According to PBE, Cu3NbS4 (P-43m) (on the lattice of Cu3VS4) has a harmonic average of the effective mass of holes over crystal directions of 0.785 mₑ. According to rev-vdW-DF2, Al1 B5 N6 (Amm2) (under an applied pressure of 6 GPa) (remark: doubtful) has a harmonic average of the effective mass of holes over crystal directions of 1.142 mₑ. At the PBE+D3(BJ) level, Br3 Cl3 Sc2 (R3) (remark: doubtful) shows a harmonic average of the effective mass of holes over crystal directions of 1.139 mₑ. At the PBEsol level, Br3 N1 Sc2 (Ibam) (under an applied pressure of 3 GPa) shows a harmonic average of the effective mass of holes over crystal directions of 0.522 mₑ.